Computed values

With r2SCAN meta-GGA, we obtain for K3 Mo2 Na1 O8 (C2/c, monoclinic) a one-dimensional rms displacement of K atoms at 0 K of 0.066 Å, a one-dimensional rms displacement of Na atoms at 0 K of 0.066 Å, a one-dimensional rms displacement of Mo atoms at 0 K of 0.041 Å and a one-dimensional rms displacement of O atoms at 0 K of 0.077 Å.
With r2SCAN meta-GGA, we obtain for Cu2MgSiSe4 (Pmn21) a one-dimensional rms displacement of Cu atoms at 0 K of 0.054 Å, a one-dimensional rms displacement of Mg atoms at 0 K of 0.062 Å, a one-dimensional rms displacement of Si atoms at 0 K of 0.048 Å and a one-dimensional rms displacement of Se atoms at 0 K of 0.043 Å.
Calculations on CaLaAlO4 (I4mm) with r2SCAN meta-GGA yield a one-dimensional rms displacement of Ca atoms at 0 K of 0.049 Å, a one-dimensional rms displacement of La atoms at 0 K of 0.031 Å, a one-dimensional rms displacement of Al atoms at 0 K of 0.043 Å and a one-dimensional rms displacement of O atoms at 0 K of 0.058 Å.
Calculations on Ag1 Cu1 Hg1 Sn1 Te4 (I4̄, tetragonal) with r2SCAN+rVV10 yield a one-dimensional rms displacement of Ag atoms at 0 K of 0.053 Å, a one-dimensional rms displacement of Cu atoms at 0 K of 0.054 Å, a one-dimensional rms displacement of Hg atoms at 0 K of 0.047 Å, a one-dimensional rms displacement of Sn atoms at 0 K of 0.041 Å and a one-dimensional rms displacement of Te atoms at 0 K of 0.042 Å.